DFT results

compound; symmetry; case; method; remark; result
MgAl2O4 spinel; Fd-3m; Ca on Mg's site; DD-RSH-CAM; the host's gap may be too wide; "donor level (1+/0) above Ev 1.50 eV; donor level (1+/0) below Ec 7.74 eV"
clean m-HfO2(-111); -; "Cl atom (in Cl2Si; bonded to Si) of the adsorbed product of the step SiCl3* → SiCl2* + Cl* (earlier: Si2Cl6 dissociates at its bond to SiCl3; SiCl3 = trichlorosilyl), coverage 0.76 per nm²"; r2SCAN ΔSCF on r2SCAN+rVV10 geometries; "its lab check passed, but had no case like this; the product may have lower forms"; Cl 2p3/2 binding energy (referenced to the vacuum level of the adsorbate-free surface, calibrated to one measured line) 205.31 eV